Ge4Se3S (space group No. 2), Hf_{Ge} center, an ordered alloy, on the 2i site with 1 S + 2 Se neighbours at a mean 2.53 Å by r2SCAN+rVV10 (remark: this charge state isn't settled) => distance between Hf and its nearest neighbor S in the 0 charge state 2.49 Å, Hf dopant offset from the lattice site at q = 0 0.54 Å
dimer-reconstructed Si(100)-(2×1) surface with each dimer atom capped by one H, etch step (*Si)2(*SiH)Si(OH) + H2O(g) + H2O(g) → (*Si)(*SiH)Si(OH)2 + *SiH + H2O(g) (H2O breaking the Si-Si back bond, with a second H2O as the proton's relay), 1.18 nm² cell by transition-state theory on r2SCAN+rVV10 (remark: this method missed its lab check on barriers) => log10 k (k in s⁻¹) at 25 °C, starting from the adsorbed state -14.9, log10 k (k in s⁻¹) at 250 °C, starting from the adsorbed state -4.0, log10 k (k in s⁻¹) at 600 °C, starting from the adsorbed state 1.7
non-crystalline In–Ga–Zn oxide with [In]:[Ga]:[Zn] = 2:1:1, O atom (bonded to 1 In, 1 Ga and 2 Zn; 2.62 Å from the defect) at an O vacancy (charge +2; the missing O was bonded to 2 In and 2 Ga; nearest metals In at 2.2 Å, In at 2.5 Å, Ga at 2.5 Å, Ga at 2.6 Å and In at 3.0 Å) by LAK on r2SCAN geometries (remark: such values missed their lab check; a learned potential made the glass; includes a lasting rearrangement of the glass) => nuclear quadrupole coupling constant C_Q of ¹⁷O -3.02 MHz
free-standing (110) film of 11 cation layers cut from zinc blende (F-43m) GaN, indexed on a 4.5 × 4.5 × 4.5 Å cell, bare by one-shot HSE06 on r2SCAN+rVV10 orbitals and geometries (remark: this method missed its lab check; the k-mesh can miss a band edge) => ionisation energy from the bulk band edge (mean of both faces) 6.69 eV
an isolated pair of neutral Zn and Y atoms, lowest electronic state found, classical scattering by the repulsive part of the potential, by centre-of-mass energy by scalar-relativistic LDA (remark: not checked against measurements) => σMT(E = 100 eV) 4.06 Å², σMT(E = 300 eV) 2.49 Å², σMT(E = 1000 eV) 1.39 Å², σMT(E = 3000 eV) 0.737 Å²
non-crystalline In–Ga–Zn oxide with [In]:[Ga]:[Zn] = 1:2:1, O atom (bonded to 1 In, 1 Ga and 1 Zn; 3.09 Å from the defect) at an O vacancy (charge 0; the missing O was bonded to 1 In, 2 Ga and 1 Zn; nearest metals Ga at 1.6 Å, In at 1.7 Å, Ga at 2.1 Å, Zn at 2.5 Å and Zn at 3.6 Å) by r²SCAN (remark: such values missed their lab check; a learned potential made the glass) => nuclear quadrupole coupling constant C_Q of ¹⁷O 4.45 MHz, η (EFG) 0.71
a-Si3N4 slab terminated by NH2 (4.3 nm⁻²) and NH (4.3 nm⁻²), tetrakis(tert-butoxo)hafnium adsorbed on a full inhibitor layer of butanal (bound by butanal → C4H8O*; 0.9 per nm²), 1.16 nm² cell by HSE06-D3(BJ)//r2SCAN+rVV10 (remark: not checked against measurements; crowded by its periodic images; one patch of a glass that a learned potential made; the slab has a lower form) => E_ads of the molecule (negative = bound) -1.52 eV
gas-phase reaction CoCp(CO)(CNMe) → CoCp(CO) + CNMe, CNMe: methyl isocyanide by r2SCAN-D4//PBE0-D3(BJ) (remark: this method missed its lab check) => reaction enthalpy for bond cleavage at 298 K 183.1 kJ mol⁻¹
the gas-phase dissociative electron attachment e⁻ + W(CO)4 → W(CO)3⁻ + CO by r2SCAN-D4//ωB97X-D3(BJ) (remark: not checked against measurements) => thermochemical threshold Eth(0 K) 0.22 eV
Mo (space group No. 229), free-standing 1.37 nm thick (111) film, 15 atomic layers by RPBE on rescaled r2SCAN geometries (remark: this method missed its lab check on elements' work functions) => work function 3.85 eV
reaction Ru(acac)2* → Ru(CH3C(O)CC(CH3)O)(acac)* + H* on Ru/Si-terminated CsCl-type RuSi(110), acac: acetylacetonate by harmonic transition-state theory on rev-vdW-DF2 (remark: this method missed its lab check on barriers) => decadic logarithm of the forward rate coefficient in s⁻¹ at 200 °C -7.2, decadic logarithm of the forward rate coefficient in s⁻¹ at 300 °C -3.7, decadic logarithm of the forward rate coefficient in s⁻¹ at 400 °C -1.2, log10 of the backward rate constant in site⁻¹ s⁻¹ at 300 °C and unit coverages -2.1
Cl-decorated interface (3.3 Cl/nm²) between two Si-terminated fluorite CoSi2(111) crystals, listed from the bottom up, close-packed rows parallel, the two leads aligned by PBEsol + Landauer transport (remark: the same calculation in r2SCAN missed its lab check on sharp joins of pure metals; an idealized interface; a lower structure may exist) => AR 1.14 fΩ m², 1 − T̄ (T̄ = mean electron transmission probability) 48.8 %, G/A (Landauer) 0.4282 ×10¹⁵ S/m²